crystal, symmetry, system, method, remark, result
ordered Hf₀.₅Zr₀.₅S₂, #10, (100)-plane biaxial strain: -1%, PBE+D3(BJ), -, wavenumber of the lowest-lying optical phonon at the Brillouin zone centre (negative if imaginary) 65.49 cm-1
ordered Ga₀.₅In₀.₅P₀.₅Sb₀.₅, #25, (001)-plane biaxial strain: -1%, DFT-PBE, -, a-axis lattice constant 4.211 angstrom; unit-cell edge length b 4.273 angstrom; length of lattice vector c 6.180 angstrom; mass per unit volume 5.037 g/cm³; ⟨dNN⟩ 2.548 angstrom; shortest Ga–neighbor distance in the first coordination shell 2.472 angstrom
Si2NbTa2C5, Imm2, -, DFT (r2SCAN), -, computed energy band gap 0.00 eV
spinel CuCo2Se4, Fd-3m, -, DFT-PBE, -, D(E) averaged from about 0.4 eV below to about 0.4 eV above EF 0.470 states/eV per atom
tetragonal ZrSrO₃, -, -, DFT-PBE, -, wavenumber of the lowest-lying optical phonon at the Brillouin zone centre (negative if imaginary) -88.08 cm-1; mean clamped-ion dielectric constant 4.616; directionally averaged long-wavelength refractive index 2.148; signed birefringence (nε − nω) 0.031
ordered PdNiSi₀.₅Ge₁.₅, #6, -, MACE-MPA-0 (machine-learned potential), without LO-TO splitting, highest phonon wavenumber at q = 0 (without LO–TO splitting) 302 cm-1
InTlSeTe, #46, (010)-plane biaxial strain: -1%, DFT-PBEsol, -, a-axis lattice constant 6.866 angstrom; unit-cell edge length b 8.286 angstrom; length of lattice vector c 8.122 angstrom; mass per unit volume 7.558 g/cm³; ⟨dNN⟩ 2.871 angstrom; shortest Tl–neighbor distance in the first coordination shell 3.433 angstrom
MoTiN₂, #166, -, DFT-PBE, -, mass per unit volume 7.251 g/cm³; ⟨dNN⟩ 2.122 angstrom; a-axis lattice constant 3.007 angstrom; length of lattice vector c 15.07 angstrom; average distance from the Ti site to its 6 nearest neighbors 2.100 angstrom